First-principles data

Within optB88-vdW//r2SCAN+rVV10, the reaction Ni(dmap)2 → C10H23N2NiO2* + H* (by C-H scission; Ni(dmap)2 = bis(1-dimethylamino-2-propoxo)nickel) on bare Ru(0001) surface (A = 1.57 nm² per cell) (remark: r2SCAN+rVV10 missed its lab check on barriers) is found to have a transition-state energy (relative to the separated reactants) of -2.29 eV. Within ωB97M-V//r2SCAN+rVV10, the reaction OctPO3H2 → C8H18O3P* + H* (by O-H scission; OctPO3H2 = octylphosphonic acid) on amorphous HfO2 with 6.7 OH per nm² (2.39 nm² cell) (remark: r2SCAN+rVV10 missed its lab check on barriers; a lower path may exist; one patch of a glass that a learned potential made) is found to have an activation barrier (from the adsorbed state) of 0.06 eV and a transition-state energy (relative to the separated reactants) of -2.27 eV. The reaction O-H* + Hf(MeCp)2Me(OMe) → O-Hf(MeCp)2(OMe)* + CH4 (Hf(MeCp)2Me(OMe) = methoxo(methyl)bis(methylcyclopentadienyl)hafnium) on α-cristobalite SiO2(101) with 4.9 single silanols per nm² (1.63 nm² cell) was studied in HSE06-D3(BJ)//r2SCAN+rVV10 (remark: not checked against measurements), where its reaction energy (from the separated reactants to the separated products) equals -2.48 eV. Within optB88-vdW//r2SCAN+rVV10, tricarbonyl(trimethylenemethane)ruthenium adsorbed on a full inhibitor layer of 1,3-diisopropylimidazol-2-ylidene (bound by IiPr → C9H15N2* + ½ H2; 1.7 per nm²) on bare TiN(100) surface (A = 1.78 nm² per cell) (remark: not checked against measurements; its electronic state is in doubt) is found to have a molecular adsorption energy (negative if bound) of -0.97 eV.